| formula | space group | functional | calculated energy band gap [eV] | experimental value |
|---|---|---|---|---|
| barium ytterbium tantalum oxide Ba2YbTaO6 | I4/m | HSE06 hybrid DFT | 4.92 | - |
| Ag1 As2 F12 | P-1 | HSE06 hybrid DFT | 2.99 | - |
| rubidium lanthanum chloride Rb3LaCl6 | R-3 | HSE06 hybrid DFT | 6.56 | - |
| lanthanum gold tin selenide La3AuSnSe7 | P63 | HSE06 hybrid DFT | 2.18 | - |
| Al2 Mg1 Se3 Te1 | P1 | HSE06 hybrid DFT | 3.16 | - |
| W4PCl11 | P1 | HSE06 hybrid DFT | 1.30 | - |
| magnesium selenide MgSe | P63/m | HSE06 hybrid DFT | 3.89 | MgSe (zinc blende, F-43m): band gap 4.05 eV (300 K) |
| Cs2PBr5 | I4mm | HSE06 hybrid DFT | 3.09 | - |
| francium silver bismuth fluoride Fr2AgBiF6 | Fm-3m | HSE06 hybrid DFT | 4.38 | - |
| cesium sodium gadolinium bromide CsNa2GdBr6 | R3 | HSE06 hybrid DFT | 5.37 | - |
| C4H2ClF6N3O | P-1 | HSE06 hybrid DFT | 4.46 | - |
| Au1 Cs4 F2 H1 | P2/m | r²SCAN+rVV10 | 2.47 | - |